DFT results

Compound & Space group & Case & Functional & Result \\
\hline
Cu$_4$TiTe$_4$ & I$\bar{4}$2m & -0.75% [110] uniaxial strain & r²SCAN & volume 24 Å³ per atom \\
FeAuF$_6$ & R$\bar{3}$ & (10$\bar{1}$0)-plane biaxial strain: -0.8% & MACE-MPA-0 (machine-learned potential) & lowest optical phonon at the zone centre (negative if imaginary) 41.75 cm⁻¹ \\